With PBEsol, we obtain for a neutral vacancy on the S sublattice (V_S) in Sc4As3S [Cmmm, no. 65] (32-atom cell, μi = μi(pure element)) a formation energy of 4.47 eV.

With r²SCAN, we obtain for a H atom occupying an O lattice site (H_O) (6-fold site) in tetragonal perovskite SrHfO3 (1 out of 18) (remark: doubtful: the moment doesn't fit the electron count, so bands are partly filled on this k-mesh) a net spin moment of the cell of 0.776 μB and a largest spin moment on one atom of 0.062 μB.

With rVV10, we obtain for a sheet of Hf2S3Te [C2/m] (1 layer) (remark: doubtful: the gap is so narrow that the bands may be crossed or inverted) a calculated smallest direct gap of 0.178 eV.

With PET-MAD-S 1.6 (machine-learned potential), we obtain for a (11-20)-oriented GaSb surface [R-3m, no. 166] (8.7 Å thick) a surface energy of 0.62 J/m².